First-principles data

compound & space group & theory & formation energy referenced to the F$\bar{4}$3m phases of InSb and GaSb [meV atom⁻¹] \\
\hline
ordered In$_{0.75}$Ga$_{0.25}$Sb & P$\bar{4}$3m & DFT-LDA & 9.437 \\